Computed values

| compound | symmetry | system | functional | remark | result | experimental value |
|---|---|---|---|---|---|---|
| PtSi | I4/mcm, tetragonal | - | r2SCAN+SOC | - | DOS within ~0.2 eV of E_F 0.165 states/eV per atom | - |
| rutile-type IrO2 | - | arsenic-on-oxygen substitution, 1 out of 16 | DFT-r2SCAN | doubtful | substitutional energy 4.1 eV | - |
| Zn4SSeTe2 | P-4m2 | - | PET-OMat-S (machine-learned potential) | - | V/N 26 Å³ per atom | - |
| ZrNi2Sn(110) | Fm-3m, cubic | 8.8 Å slab | DFT-HSE06 | - | calculated E_g 0.0 eV | bulk ZrNi2Sn (Heusler, Fm-3m): band gap 0 eV (a metal, no gap) |
| Al3Ga3NP3As2 | Pm, monoclinic | - | PET-MAD-S 1.6 (machine-learned potential) | - | Voigt–Reuss–Hill shear modulus 50.99 GPa; Hill-averaged Young's modulus 127.1 GPa; highest phonon frequency at q = 0 for the cell used in the calculation 541.9 1/cm; mixing enthalpy with respect to Pm Ga6NP3As2 and Pm Al6NP3As2 12.67 meV/atom; isotropic Poisson ratio (VRH) 0.247; empirically predicted hardness H_V 7.700 GPa | - |
| LaPo | Fm-3m, cubic | - | LDA+SOC | - | calculated E_g 0.0 eV | - |
| La2Ir2Pt4Zn | C2/m | - | r2SCAN+rVV10 | doubtful: it includes the strain energy of another functional's geometry | mixing enthalpy with respect to P-3m1 La2Pt6Zn and P-3m1 La2Ir6Zn 61.21 meV/atom | - |
| CdZn3Se3Te | P3m1 | (11-20) surface, 6.2 Å film | DFT-PBEsol | - | calculated E_g 1.9 eV | - |
| MgHg4Te5 | Cm, monoclinic | neutral interstitial magnesium, 30 atoms/cell | DFT-r2SCAN | - | calculated widest DOS gap near the Fermi level E_F 0.256 eV; calculated energy of the lowest unoccupied state relative to the highest occupied state 0.000 eV | - |
| ZrRuIrAl(110) | F-43m, cubic | 4.4 Å slab | DFT-PBEsol | - | workfunction 4.3 eV | - |
| In2AlF6(010) | C2/m, monoclinic | 3.6 Å slab | DFT-HSE06 | doubtful | workfunction 5.6 eV | - |
| Pt4CoNi3Ga4 | P-1 | - | PET-OMat-S (machine-learned potential) | - | compression modulus 176 GPa | - |